Simulation summary

* amorphous InGaZnO4, O atom (bonded to 1 In, 2 Ga and 1 Zn; 3.20 Å from the defect) at an O vacancy holding one H (charge -1; as H on metal; the missing O was bonded to 1 In, 1 Ga and 2 Zn; nearest metals Zn at 1.9 Å, Zn at 2.1 Å, In at 2.7 Å, Ga at 2.7 Å and Zn at 3.1 Å): r²SCAN (remark: not checked against measurements; a learned potential made the glass; metals trap two of the electrons, and in HSE06 such forms are almost never as stable as charge +1; without the cell's charged background, about 0.2 eV higher per unit of positive charge; with the core hole its sign may differ) initial-state contribution to the O 1s binding energy shift from the average over O atoms in the defect-free film 0.86 eV, O 1s BE shift (initial state only, same atom, defective minus pristine) 0.46 eV